Computed values

* Al(CH$_{3}$)$_{2}$* → Al(CH$_{3}$)* + CH$_{3}$* on Ru(10$\bar{1}$1): harmonic transition-state theory on r²SCAN+rVV10//rev-vdW-DF2 (remark: the same calculation in rev-vdW-DF2 missed its lab check on barriers) log10 of the forward rate constant in s⁻¹ (200 °C) 12.2, log10 of the forward rate constant in s⁻¹ (300 °C) 12.3, log10 of the forward rate constant in s⁻¹ (400 °C) 12.3, log10 of the backward rate constant in s⁻¹ (300 °C, per site at unit coverages) 3.7
* OH-terminated amorphous Al$_{2}$O$_{3}$ (7.2 groups/nm²) with Mo(C$_{6}$H$_{6}$)* from Mo(C$_{6}$H$_{6}$)$_{2}$ adsorption (C$_{6}$H$_{6}$ given off as the byproduct), H2 adsorbed, 1.11 nm² cell: transition-state theory on r²SCAN+rVV10 (remark: not checked against measurements; one patch of a glass that a learned potential made; the precursor's own reaction is doubtful; the slab has a lower form) Arrhenius activation energy of molecular desorption (250 °C) 0.30 eV, log10 of the prefactor of molecular desorption in s⁻¹ (250 °C) 15.5, log10 of the rate constant of molecular desorption in s⁻¹ (150 °C) 11.9, log10 of the rate constant of molecular desorption in s⁻¹ (250 °C) 12.6, log10 of the rate constant of molecular desorption in s⁻¹ (350 °C) 13.1